Simulation summary

We ran rev-vdW-DF2 with HSE06 band edges on Hf on As's site in alpha-As2Te3 (C2/m) (on the 4i site with 6 Te neighbours at a mean 2.87 Å, with the pure elements as reservoirs) (remark: not checked against measurements) and found that its formation energy (EF = Eg/2) is -1.99 eV and its favored charge state for the Fermi level at the gap center is 1 e.

We ran ωB97M(2)//PBE0-D3(BJ) on the gas-phase reaction SbBr2 → SbBr + Br and found that its BDE at 298 K is 259.7 kJ mol⁻¹.

We ran a collision-limit estimate on CCSD(T)//PBE0-D3(BJ) on the gas-phase reaction SnCl(OH)3 → Sn(OH)3 + Cl (remark: not checked against measurements) and found that its common logarithm of an upper bound on the high-pressure-limit rate constant in s⁻¹ at 200 °C is -23.7, its common logarithm of an upper bound on the high-pressure-limit rate constant in s⁻¹ at 300 °C is -16.7 and its common logarithm of an upper bound on the high-pressure-limit rate constant in s⁻¹ at 400 °C is -11.8.

We ran ωB97M-V/SMD//B3LYP-D4 on the oxidation of the Ge–Si bond in SiGe (modeled as the cluster GeH2(SiH3)-SiH3) by H2O2 together with H3O⁺ in water (3 extra explicit H2O, preassociated etchant at 1 mol/L, concerted oxidation) (remark: this method missed its lab check) and found that its relative electronic energy of the pre-reactive complex (separated reactants set to zero) is -23.8 kJ mol⁻¹ and its electronic energy ΔE of the product complex referenced to the free reactants is -461.1 kJ mol⁻¹.

We ran r2SCAN+rVV10 on the etch step HBr(g) → Br (on 3 In) + H (on 1 O) (HBr splitting its H-Br bond, starting over In and O) on fluorinated (111) surface of bixbyite In2O3 bearing 3.4 bridging fluorine atoms per square nanometer (lateral cell size: 1.78 nm²) (remark: charges from the smooth valence density) and found that its net Bader charge on the atoms originating from the gas, with the products adsorbed is 0.08 e.

We ran r2SCAN+rVV10 on the hydroxylated (111) face of MgO with chlorine in place of 3.3 of the original 13.1 bridge-bonded OH groups per square nanometer (in-plane supercell area: 0.92 nm2) and found that its average Bader charge, before surface modification, on surface Mg atoms that receive 1 added Cl is 1.75 e, its avg. Bader partial charge, surface Mg carrying 1 added Cl, after modification is 1.74 e, its mean Mg–O back-bond length before modification, for back bonds that stay intact, surface Mg bonded to 1 of the added Cl is 2.068 angstrom and its final mean length of surviving Mg–O back bonds at surface Mg coordinated by 1 added Cl is 2.048 angstrom.

When the step in which adsorbed CHCHCCHCHO and adsorbed O react to give adsorbed CHCHCCHCO and adsorbed OH on Cu(111) is calculated with optB88-vdW//rev-vdW-DF2 (remark: the same calculation in rev-vdW-DF2 missed its lab check), the activation energy relative to the separately adsorbed reactants is 1.19 eV.

When the anti-phase boundary on the (110) plane in ZnSe (F-43m) (translated parallel to the fault from the ideal position, compressed 3% perpendicular to it at constant stress, mechanical work included) is calculated with r2SCAN, the expansion normal to the fault plane is 0.13 angstrom.